Computed values

- (001)-oriented Ti2NbN3 surface (space group I4/mmm), thickness t = 12.8 Å: DFT (PBE) (remark: doubtful: it includes the strain energy of another functional's geometry) surface formation energy 1.34 J/m^2
- Ti5Nb (space group Cm), (010) surface, 5.7 Å film: r2SCAN meta-GGA surface formation energy 2.07 J/m^2
- (110)-oriented B2 nickel monoaluminide surface, thickness t = 10.2 Å: PW91 (remark: doubtful: it includes the strain energy of another functional's geometry) surface formation energy 1.54 J/m^2
- (101)-oriented platinum monosulfide surface (space group P42/mmc), thickness t = 15.3 Å: DFT (PBEsol) (remark: doubtful: it includes the strain energy of another functional's geometry) surface formation energy 0.95 J/m^2
- (100)-oriented ZrVSi surface (space group P4/nmm), thickness t = 9.2 Å: PET-MAD-S 1.6 (machine-learned potential) surface formation energy 2.58 J/m^2
- (010)-oriented Sc2TiSiO7 surface (space group Cm), thickness t = 4.3 Å: r2SCAN meta-GGA surface formation energy 1.52 J/m^2
- (11-20)-oriented wurtzite zinc(II) sulfide surface, thickness t = 5.8 Å: PET-MAD-S 1.6 (machine-learned potential) surface formation energy 0.54 J/m^2
- InGaN2 (space group Pmc21), (010) surface, 5.9 Å film: DFT-LDA (remark: doubtful: it includes the strain energy of another functional's geometry) surface formation energy 1.52 J/m^2
- (110)-oriented Ba2PtH6 surface (space group Cmce), thickness t = 8.2 Å: r2SCAN meta-GGA (remark: doubtful: it includes the strain energy of another functional's geometry) surface formation energy 0.56 J/m^2
- (010)-oriented Y2Mn2AlSb surface (space group Amm2), thickness t = 7.9 Å: DFT (PBEsol) surface formation energy 1.22 J/m^2
- (100)-oriented Mg3H2Cl4 surface (space group I4/mmm), thickness t = 14.6 Å: r2SCAN+D4 (remark: doubtful: it includes the strain energy of another functional's geometry) surface formation energy 0.25 J/m^2
- (11-20)-oriented ordered In0.2Ga0.8P surface (space group R3m), thickness t = 5.9 Å: DFT (PBEsol) surface formation energy 0.84 J/m^2
- Ru2ZnSi (space group P4/mmm), (110) surface, 6.2 Å film: PET-OMat-S (machine-learned potential) surface formation energy 1.80 J/m^2
- (110)-oriented B2 YAu surface, thickness t = 12.7 Å: DFT-LDA (remark: doubtful: it includes the strain energy of another functional's geometry) surface formation energy 1.17 J/m^2
- (11-20)-oriented ordered In0.5Ga0.5As0.75Sb0.25 surface (space group R3m), thickness t = 10.6 Å: DFT (PBEsol) surface formation energy 0.54 J/m^2
- zinc-blende GaAs (space group F-43m), (110) surface, 4.0 Å film: rev-vdW-DF2 (remark: doubtful: it includes the strain energy of another functional's geometry) surface formation energy 0.61 J/m^2 [experimental value: surface energy 0.76 J/m² (single crystal, (110) face, double cantilever beam)]
- YTaC2 (space group R-3m), (10-10) surface, 5.6 Å film: DFT (PBE) (remark: doubtful: it includes the strain energy of another functional's geometry) surface formation energy 3.02 J/m^2
- SrCuO2 (space group Cmcm), (001) surface, 4.0 Å film: WC (remark: doubtful: it includes the strain energy of another functional's geometry) surface formation energy 1.05 J/m^2
- (0001)-oriented ScZn3 surface (space group P63/mmc), thickness t = 8.6 Å: DFT (PBE) (remark: doubtful: it includes the strain energy of another functional's geometry) surface formation energy 0.99 J/m^2
- (11-20)-oriented WCr2P3 surface (space group P-6m2), thickness t = 7.8 Å: r2SCAN meta-GGA (remark: doubtful) surface formation energy 2.62 J/m^2
- (11-20)-oriented InBP2 surface (space group R3m), thickness t = 5.4 Å: r2SCAN+rVV10 (remark: doubtful: it includes the strain energy of another functional's geometry) surface formation energy 0.37 J/m^2
- ZrP2 (space group Pnma), (010) surface, 7.0 Å film: DFT (PBEsol) surface formation energy 1.66 J/m^2
- Si2CGe (space group Pmn21), (100) surface, 5.0 Å film: DFT (PBEsol) (remark: doubtful: it includes the strain energy of another functional's geometry) surface formation energy 1.17 J/m^2
- rock-salt LuBi (space group Fm-3m), (001) surface, 6.2 Å film: DFT (PBE) surface formation energy 0.44 J/m^2